First-principles data

[PBEsol] ordered Sn0.625Si0.375 (P-4m2), under +2.25% shear between [110] and [001]: density of states within about 0.2 eV of the Fermi level = 0.148 states/eV per atom, energy relative to the unstrained cell = 1.539 meV/atom, shear stress = 0.765 GPa
[HSE06+D3(BJ)] TiNb2S2Se4 (P3m1): density of states within about 0.2 eV of the Fermi level = 0.431 states/eV per atom